According to WC, Ti2MoMn3 [P4/mmm, tetragonal] has a magnetic moment per atom of 0.01 μB/atom.